Calculated properties

Task: estimate the r²SCAN result for Ba2AgZnSn2 (P-6m2).
Answer: absorptive part of the interband relative permittivity at 3 eV 9.5 and absorptive part of the interband relative permittivity at 5 eV 6.7

Task: estimate the r²SCAN result for BaPd6In4 (P-6m2).
Answer: unscreened Drude plasma energy 3.74 eV, plasmonic figure of merit −ε′/ε″ at 633 nm 0.43, fraction of incident sunlight absorbed by an opaque specimen 36 %, luminous transmittance of a 10 nm thick film 31 %, width of the energy range where the principal components of Re ε differ in sign 0.00 eV and average imaginary part of the interband relative permittivity (800–2500 nm) 44

Q: What does HSE06 give for rhombohedral Ca2Ni3Sn intermetallic (R-3m, rhombohedral)?
A: The calculated bandgap energy is 0.00 eV.

Q: What does r2SCAN+rVV10 give for monoclinic C4H8N3O3P (P2_1, monoclinic)?
A: The mean atoms-in-molecules (AIM) basin volume for C is 8.8 Å^3, the mean atoms-in-molecules (AIM) basin volume for H is 4.4 Å^3, the mean atoms-in-molecules (AIM) basin volume for P is 3.8 Å^3, the mean atoms-in-molecules (AIM) basin volume for O is 17.9 Å^3 and the mean atoms-in-molecules (AIM) basin volume for N is 15.2 Å^3.

Task: estimate the r²SCAN result for monoclinic CaB6O10 (P2_1/c, monoclinic).
Answer: per-atom electron population of the occupied B(2p) states 1.1, occupied B 2p band centre relative to the VBM -5.03 eV, per-atom electron population of the occupied O(2p) states 4.9 and occupied O 2p band centre relative to the VBM -3.02 eV

Q: What does r2SCAN+U shifted to the HSE06 gap give for monoclinic CeAcB2O6 (C2/c, monoclinic)?
A: The direct-transition absorption onset at α = 1 × 10⁴ cm⁻¹ is 4.42 eV, the calculated excess of the optical onset over the energy gap is 0.16 eV, the direct-transition absorption onset at α = 10 × 10⁴ cm⁻¹ is 7.94 eV, the direct absorption coefficient at 589 nm is 0.00 per μm and the limiting efficiency of a 0.5-micrometre-thick solar cell based on the direct absorption spectrum is 0.0 %.

Q: What does r2SCAN+U shifted to the HSE06 gap give for tetragonal calcium magnesium manganese oxide CaMg14MnO16 (P4/mmm, tetragonal)?
A: The ordinary refractive index at 589 nm is 1.75 and the refractive index along the c axis at 589 nm is 1.76.

Q: What does r²SCAN give for tetragonal MgHfCo2 intermetallic (P4/mmm, tetragonal)?
A: The Co spin moment magnitude (with SOC) is 1.11 Bohr magnetons.

Task: estimate the r²SCAN result for rhombohedral Ca2Ni17 intermetallic (R-3m, rhombohedral).
Answer: per-atom electron population of the occupied Ni(3d) states 8.8 and mean energy of the filled nickel 3d states measured from the Fermi level -2.14 eV

Q: What does r²SCAN give for Rb2NaDyF6 (Fm-3m)?
A: The energy separation ΔE to the next valence band is 0.00 eV.

Task: estimate the r²SCAN result for tetragonal Ti4RuRh3 intermetallic (P4/mmm, tetragonal).
Answer: absorptive part of the interband relative permittivity at 0.5 eV 53, absorptive part of the interband relative permittivity at 0.75 eV 29, absorptive part of the interband relative permittivity at 1 eV 20, absorptive part of the interband relative permittivity at 1.25 eV 19, absorptive part of the interband relative permittivity at 1.5 eV 18 and absorptive part of the interband relative permittivity at 2 eV 17

Q: What does r2SCAN+U give for rhombohedral calcium terbium uranium oxide Ca2TbUO6 (R3, rhombohedral)?
A: The U-site m_spin magnitude (incl. SOC, excl. 4f moments) is 0.89 Bohr magnetons and the net non-4f spin moment including spin–orbit interaction is 0.95 μB per formula unit.

Task: estimate the r²SCAN result for LaMg2PtGe (I4mm).
Answer: maximum ρλ over the transport axes 18.0 ×10⁻¹⁶ Ω m²

Q: What does r2SCAN+rVV10 give for rhombohedral La8As3PSe4 (R-3m, rhombohedral)?
A: The zz component of the As electric-field-gradient tensor in its principal axis system is 1.09 ×10²¹ V/m², the ηQ(As) is 0.06, the absolute value of the nuclear quadrupole coupling constant of arsenic is 8.19 MHz, the highest nuclear quadrupole resonance frequency of arsenic is 4.10 MHz, the zz component of the P electric-field-gradient tensor in its principal axis system is 0.46 ×10²¹ V/m² and the ηQ(P) is 0.00.

Task: estimate the r2SCAN+rVV10 result for triclinic C13H16N6O (P-1, triclinic).
Answer: first-neighbor distance r(H–O) 0.99 Å, first-neighbor distance r(H–N) 1.01 Å, first-neighbor distance r(C–H) 1.08 Å and first-neighbor distance r(C–N) 1.31 Å

Q: What does r²SCAN give for monoclinic barium palladium phosphide Ba3Pd4P4 (C2/m, monoclinic)?
A: The abs. cross section per particle volume (small sphere in water, 400–700 nm) is 20 μm²/μm³ and the abs. cross section per particle volume (small sphere in water, 700–1350 nm) is 10 μm²/μm³.